With ωB97X-D3(BJ), we obtain for the gas-phase insertion ScCp2Cl + SiCl2 → Sc(SiCl3)Cp2 (remark: the bond is only partly broken in the product) a Hirshfeld atomic charge q(Sc) in the product of 0.31 e and a Hirshfeld atomic charge q(Si) in the product of 0.16 e.